{"compound": "Li₃Os₃PdO₈", "space_group": "R3̄m", "method": "SCAN", "remark": "doubtful: it includes the strain energy of another functional's geometry", "formation enthalpy [eV atom⁻¹]": -1.02}
{"compound": "HfWCN", "space_group": "R3m", "method": "DFT-PBE", "formation enthalpy [eV atom⁻¹]": -0.67}
{"compound": "Y₃Sc₄N₇", "space_group": "C2/m", "system": "C2/m ordered phase, 52% dissimilar pairs", "method": "DFT-r2SCAN", "formation enthalpy [eV atom⁻¹]": -2.07}
{"compound": "Hg₂Zn₃S₂Se₃", "space_group": "R3m", "method": "AM05", "formation enthalpy [eV atom⁻¹]": -0.43}
{"compound": "In₃Al₂Sb₅", "space_group": "Imm2", "method": "DFT-r2SCAN", "formation enthalpy [eV atom⁻¹]": -0.24}
{"compound": "Hg₄S₃Se", "space_group": "P3m1", "method": "DFT-PBE", "remark": "doubtful", "formation enthalpy [eV atom⁻¹]": -0.20}
{"compound": "Ba₃P₂As₄I₄", "space_group": "P3m1", "method": "DFT-PBEsol", "remark": "doubtful: it includes the strain energy of another functional's geometry", "formation enthalpy [eV atom⁻¹]": -0.50}
{"compound": "Pd₂GeSi", "space_group": "P2₁", "method": "DFT-PBEsol", "formation enthalpy [eV atom⁻¹]": -0.43}
{"compound": "InAgHf₂O₆", "space_group": "I4̄2m", "method": "rSCAN", "remark": "doubtful: it includes the strain energy of another functional's geometry", "formation enthalpy [eV atom⁻¹]": -2.67}
{"compound": "Rb₂CaZnF₆", "space_group": "P4/mmm", "method": "DFT-PBEsol", "formation enthalpy [eV atom⁻¹]": -3.00}
{"compound": "CuCdSe₂", "space_group": "R3m", "method": "PET-OMat-S (machine-learned potential)", "formation enthalpy [eV atom⁻¹]": -0.30}
{"compound": "Al₂SbAs", "space_group": "P4̄m2", "method": "PBE+D3(BJ)", "formation enthalpy [eV atom⁻¹]": -0.24}
{"compound": "WS3", "space_group": "Pm-3m", "method": "optB88-vdW", "remark": "doubtful: it includes the strain energy of another functional's geometry", "formation enthalpy [eV atom⁻¹]": -0.15}
{"compound": "CsIn₂FeF₁₀", "space_group": "Pmma", "method": "PBE+U", "formation enthalpy [eV atom⁻¹]": -2.84}
{"compound": "Co₂Ni₃CuAl₆", "space_group": "Cm", "method": "PET-OMat-S (machine-learned potential)", "formation enthalpy [eV atom⁻¹]": -0.55}
{"compound": "GeBi₂Se₂Te₂", "space_group": "Imm2", "method": "revTPSS", "remark": "doubtful: it includes the strain energy of another functional's geometry", "formation enthalpy [eV atom⁻¹]": -0.18}